[r2SCAN+rVV10] double perovskite Ca2InTaO6: atomic volume = 12.4 Å³ per atom